DFT results

Compound & Space group & Method & Result \\
\hline
Nd2Ti2O5S2 & I4/mmm & r²SCAN & B/G 2.17; v$_{l}$ 6.56 km/s; speed of sound (transverse waves) 3.51 km/s; average elastic wave velocity v$_{m}$ 3.92 km/s; Debye temperature 466 K; theoretical minimum κ$_{L}$ 1.2 W m-1 K-1 \\
Ag$_{6}$CuF$_{8}$ & C2/m & r²SCAN+U & magnetic moment 0.07 μB per atom \\
Y3Mg3PtAl2 & P-62m & r²SCAN & shear modulus G 38.5 GPa; modulus of elasticity 97.0 GPa; Poisson ratio 0.26; density ρ 4.74 g/cm³; K 67.7 GPa; elastic anisotropy index Aᵁ 1.2 \\
Tl$_{6}$Br$_{3}$ClF$_{2}$ & C2/m & r²SCAN+rVV10 & computed SOC-corrected minimum direct gap 1.98 eV \\
Sc$_{4}$PdPtCu$_{2}$ & R$\bar{3}$m & r²SCAN & density of states at the Fermi level 0.67 per eV per atom \\
Cr$_{3}$MnPt$_{12}$ & P4/mmm & r²SCAN & magnetic moment 0.00 μB per atom \\
NiC$_{2}$N$_{4}$H$_{2}$ & Pnnm & r²SCAN & electron DOS mass m$_{de}$ 5.1 m_e; conduction-band effective DOS at 300 K 2.9e+20 per cm³; CB1–CB2 separation within the CBM spin channel 0.00 eV; energy separation to the opposite-spin conduction band minimum 1.75 eV; effective mass of a hole (m*$_{h}$) 1.9 m_e; DOS effective mass m*$_{DOS}$ (holes) 2.0 m_e \\
CsNaAl$_{2}$Br$_{8}$ & R$\bar{3}$ & r²SCAN+rVV10 & principal EFG component V$_{zz}$ at the Cs site -0.66 ×10²¹ V/m²; Cs quadrupolar asymmetry parameter η$_{Q}$ 0.00; absolute value of the nuclear quadrupole coupling constant of cesium 0.055 MHz; frequency of the uppermost Cs NQR line 0.012 MHz; principal EFG component V$_{zz}$ at the Na site -0.068 ×10²¹ V/m²; Na quadrupolar asymmetry parameter η$_{Q}$ 0.00 \\